Q: What does PET-OMat-S+D3(BJ) (machine-learned potential) give for trigonal Se [P3_221] (+1.6% equibiaxial strain in (10-10), other strain components zero)?
A: The strain energy per atom is 3.118 meV per atom and the avg. in-plane stress (+ = tension) is 1.150 GPa.

Q: What does GGA-PBE give for LiGaAsCl [I2_12_12_1] (+1% (010) biaxial strain)?
A: The strain energy per atom is 0.386 meV per atom and the avg. in-plane stress (+ = tension) is 0.375 GPa.

Q: What does GGA-PBE give for 14H-SiC (+1.5% (10-10) biaxial strain) (remark: doubtful)?
A: The strain energy per atom is 7.576 meV per atom.

Q: What does GGA-PBEsol give for thortveitite-type In2Ge2O7 [C2/m] (-1.5% uniaxial strain along [001])?
A: The strain energy per atom is 1.305 meV per atom and the longitudinal stress in uniaxial tension (+) or compression (−) is -1.948 GPa.

Task: estimate the PET-OMAD-S (machine-learned potential) result for hcp Mg [P63/mmc] (-1.5% biaxial strain in the (10-10) plane).
Answer: strain energy per atom 2.278 meV per atom and avg. in-plane stress (+ = tension) -1.102 GPa

Q: What does GGA-PBEsol give for ZrTiSn2S8 [C2/m] (-3.6% (001) biaxial strain)?
A: The strain energy per atom is 20.30 meV per atom and the avg. in-plane stress (+ = tension) is -4.115 GPa.

Q: What does PET-OMAD-S (machine-learned potential) give for LiMg14SbO16 [P4/mmm] (-1.5% (110) biaxial strain)?
A: The strain energy per atom is 4.673 meV per atom and the avg. in-plane stress (+ = tension) is -5.181 GPa.

Q: What does PET-OMat-S (machine-learned potential) give for zinc-blende InP (-2.25% strain applied along the [110] axis)?
A: The strain energy per atom is 3.583 meV per atom and the longitudinal stress in uniaxial tension (+) or compression (−) is -1.944 GPa.

Task: estimate the PET-OMat-S (machine-learned potential) result for Li2MnN2 [P-3m1] (-0.75% strain applied along the [1-100] axis).
Answer: strain energy per atom 0.492 meV per atom and longitudinal stress in uniaxial tension (+) or compression (−) -2.477 GPa

Q: What does EAM (force field) give for Ni3Al4 [C2/m] (+1.2% (100) biaxial strain)?
A: The strain energy per atom is 2.272 meV per atom and the avg. in-plane stress (+ = tension) is 2.119 GPa.

Task: estimate the PET-OMat-S+D3(BJ) (machine-learned potential) result for BaSrTi2O6 [Pmm2] (-1% (100) biaxial strain) (remark: doubtful: the cell's symmetry or starting geometry may have kept it from a lower structure).
Answer: strain energy per atom 0.548 meV per atom and avg. in-plane stress (+ = tension) -1.445 GPa

Task: estimate the r2SCAN meta-GGA result for Cd4SSeTe2 [P3m1] (+1.5% (0001) biaxial strain).
Answer: strain energy per atom 2.842 meV per atom and avg. in-plane stress (+ = tension) 1.096 GPa

Task: estimate the PBE+D3 result for Mg3CdN2I2 [Cmm2] (under uniaxial strain of +2.4% in the [010] direction, other dimensions fixed).
Answer: strain energy per atom 4.784 meV per atom and longitudinal stress in uniaxial tension (+) or compression (−) 2.740 GPa

Q: What does DFT-LDA give for a 2D sheet of Sb2S3 (uniaxial strain of +2% in the sheet plane, transverse to the shortest primitive vector)?
A: The strain energy per atom is 0.594 meV per atom and the uniaxial membrane stress (negative in compression) is 0.242 N/m.

Q: What does GGA-PBE give for BaSrHf2O6 [Fm-3m] (-3.6% equibiaxial strain in (001), other strain components zero)?
A: The strain energy per atom is 55.45 meV per atom and the avg. in-plane stress (+ = tension) is -18.34 GPa.

Task: estimate the r²SCAN+D3(BJ)-ATM+SOC result for cubic perovskite AlLaO3 (+1% strain applied along the [110] axis).
Answer: strain energy per atom 1.228 meV per atom and longitudinal stress in uniaxial tension (+) or compression (−) 3.615 GPa